First-principles data

r²SCAN+rVV10 gives Sc<sub>5</sub>Sb<sub>2</sub> (Cmcm, No. 63) (remark: the magnetic order is undecided) a largest atomic magnetic moment of 0.30 μB, a J<sub>s</sub> of 0.03 T, a magnitude of the spin polarization at the Fermi level of 12 % and an energy advantage of parallel spin alignment over the best alternative arrangement of -1 meV per magnetic atom.
r2SCAN gives Li2Mg2Ge5O13 (P-1) a density of 3.83 g/cm^3, an E<sub>compound</sub> − E<sub>competing</sub> phases of 70 meV/atom and a cohesive energy E<sub>c</sub> of 4.93 eV/atom.
r²SCAN+DMFT at 600 K with no U on the anions and a fixed double counting, paramagnetic, from the conductivity under 0.5 eV predicts that CsFe<sub>2</sub>As<sub>2</sub> (I4/mmm, No. 139) (remark: as a metal, which may be false) has an effective plasma frequency ω<sub>p</sub> from the DMFT optical spectral weight below 0.5 eV of 2.22 eV.
r²SCAN+rVV10 gives a (11-20)-oriented surface of Mg<sub>4</sub>ZnSe<sub>5</sub> (R3m, No. 160) a surface formation energy of 0.60 J m-2.
r2SCAN gives HoTaC<sub>2</sub> (R-3m, No. 166) a density of 11.83 g/cm^3, an E<sub>compound</sub> − E<sub>competing</sub> phases of -57 meV/atom and a density of states at the Fermi level of 0.14 per eV per atom.
HSE06, on the structure from r²SCAN+U gives CrSnSbO<sub>6</sub> (P4<sub>2</sub>nm, No. 102) an optical permittivity ε<sub>opt</sub> of 4.20.
r2SCAN predicts that Ca<sub>2</sub>RuO<sub>4</sub> (P2<sub>1</sub>/c, No. 14) has a density of 4.63 g/cm^3, an E<sub>compound</sub> − E<sub>competing</sub> phases of 24 meV/atom, a cohesive energy E<sub>c</sub> of 5.50 eV/atom and a density of states at the Fermi level of 0.26 per eV per atom.
r2SCAN predicts that a (101)-oriented surface of anti-ThCr2Si2-type La<sub>2</sub>BiO<sub>2</sub> has a surface formation energy of 0.67 J m-2.
r²SCAN+rVV10 predicts that Cu<sub>2</sub>HgSiTe<sub>3</sub>S (Cm, No. 8) has a lattice thermal conductivity κ<sub>a</sub> at 300 K from r2SCAN BTE calculations of 1.47 W m⁻¹ K⁻¹, a component of the lattice thermal conductivity tensor along b at 300 K (DFT-r2SCAN, BTE) of 1.37 W m⁻¹ K⁻¹, a lattice thermal conductivity along the c axis at 300 K (BTE, r2SCAN) of 1.22 W m⁻¹ K⁻¹, a r2SCAN BTE mean free path Λ<sub>50</sub> at 50% thermal conductivity accumulation at 300 K of 27.5 nm, a mean κ<sub>lat</sub> at 300 K with no phonon–isotope scattering (r2SCAN phonon BTE) of 1.30 W m⁻¹ K⁻¹ and a four-phonon contribution to the total scattering rate of heat-carrying phonons at 300 K (BTE, r2SCAN) of 21.1 %.
r2SCAN gives Pd6AgHg5 (P2/m) a density of 14.05 g/cm^3, an E<sub>compound</sub> − E<sub>competing</sub> phases of -6 meV/atom, a cohesive energy E<sub>c</sub> of 2.71 eV/atom and a density of states at the Fermi level of 0.23 per eV per atom.
r2SCAN predicts that a (210)-oriented surface of orthorhombic SrGe<sub>2</sub> has a surface formation energy of 0.51 J m-2.
r2SCAN predicts that Y2ThPd (Pnma) has a net magnetization of 0.00 μ_B/atom.